scheelite CaWO4 was studied in r2SCAN0 (remark: of the electrons alone, at long wavelengths), where its refractive index equals 1.83 and its birefringence equals 0.00772. Experimentally, it has a refractive index of 1.92 (tetragonal, anisotropic) and a size of the birefringence of 0.016 (scheelite, single crystal, at 589 nm).
rock-salt BaO (Fm-3m) was studied in PBE0 (remark: of the electrons alone, at long wavelengths), where its refractive index equals 1.91 and its birefringence equals 0.000. Experiment gives it a refractive index of 1.98 (at 589 nm, made by fusion).
spinel CdCr2O4 (Fd-3m) (on the r2SCAN+U structure) was studied in HSE06 (remark: on the structure from r²SCAN+U, of the electrons alone, at long wavelengths), where its refractive index equals 2.11 and its birefringence equals 0.000.
rock-salt BaSe (Fm-3m) was studied in r2SCAN (remark: of the electrons alone, at long wavelengths), where its refractive index equals 2.18 and its birefringence equals 0.000. Measurements on it find a refractive index of 2.26 (at 589 nm).